Simulation summary

Formula & Space group & Theory & Result \\
\hline
AuCu3-type MgPd$_3$ (111) & - & r2SCAN & surface energy per unit area 1.37 J m-2 \\
AgCuCdSiTe4 & I-4 & r2SCAN & volume 29.6 Å^3/atom \\